DFT results

1. Ag-Cu-In compound AgCu6In (space group P-6m2, no. 187), Fe dopant on a Cu site (Fe_Cu) (site 1 of 2), on 1 of 18 sublattice sites: DFT-r2SCAN density of states within about 0.4 eV of the Fermi level 0.305 states/eV per atom, spin polarisation near the Fermi level -17.85 %, net spin moment of the cell 3.176 μB, largest spin moment on one atom 3.061 μB